DFT (r2SCAN) predicts that CsClF2 (space group #12) has a lowest optical phonon at the zone centre (negative if imaginary) of 71.50 cm⁻¹, a mean electronic relative permittivity of 2.105 and a long-wavelength refractive index (mean over directions) of 1.451.